Calculated properties

formula; system; method; remark; calculated average energy of the next-to-lowest majority-spin dopant-induced band in the gap, from the valence band edge [eV]; calculated bottom of the second majority-spin impurity band from the bottom of the gap, above the valence-band edge [eV]; calculated maximum energy of the second-lowest majority-spin in-gap impurity band above the VBM [eV]; occupation of the second-lowest majority-spin in-gap impurity band [%]; on-site Zn contribution to the second-lowest majority-channel impurity band in the forbidden gap [%]; weight of the second-lowest majority-spin in-gap impurity band on the atoms neighboring Zn [%]
F-43m 3C-SiC with Zn impurities filling 3.12% of the C sites (N_Zn = 1.5×10²¹ cm⁻³); periodic dopants in the neutral charge state, lattice vectors of the r2SCAN-relaxed undoped host, spin-orbit effects omitted; DFT (r2SCAN); "not checked against measurements; the valence band edge is ill-defined"; 1.24; 1.11; 1.43; 100; 27; 27